Simulation summary

Calculations on an O atom (bonded to 2 In and 2 Zn; 3.49 Å from the defect) at an O vacancy (charge 0; the missing O was bonded to 1 In, 1 Ga and 1 Zn; nearest metals Zn at 1.5 Å, Ga at 1.7 Å, In at 2.5 Å, In at 3.1 Å and Ga at 3.4 Å) in amorphous indium gallium zinc oxide with an atomic ratio of In:Ga:Zn = 3:2:1 with HSE06 on r²SCAN geometries (remark: such values missed their lab check; a learned potential made the glass) yield a nuclear quadrupole coupling constant C_Q of ¹⁷O of 2.58 MHz. Calculations on NO adsorbed on CH₂CHCH₂-precovered Rh(111) with 3.0 CH₂CHCH₂ per nm² (surface cell area 1.01 nm²) with optB88-vdW//rev-vdW-DF2 (remark: the same calculation in rev-vdW-DF2 missed its lab check on clean surfaces) yield an adsorption energy, with more negative values meaning stronger binding of -2.68 eV and an adsorption energy difference from the bare surface (positive if weaker) of -0.08 eV. With rev-vdW-DF2, we obtain for PH₂/CoSi₂(110) with mixed Co/Si termination (remark: this method missed its lab check) an energy of formation from PH₃(g) and H₂(g) of -1.18 eV. Calculations on a complex of a Si vacancy defect and a C-on-Si antisite defect (VSi–CSi) in 4H-SiC [P6₃mc] (first defect on the hexagonal (h) and second on the cubic (k) Si site, net magnetic moment 3 μB when the charge is -1 and 2 μB when it is -2) with HISS (remark: the spin is unsure; from an extrapolated curve; such barriers missed their lab check, and real ones can be far lower) yield a classical electron-capture energy barrier from the crossing of the configuration-coordinate curves, initial charge -1 of 0.18 eV.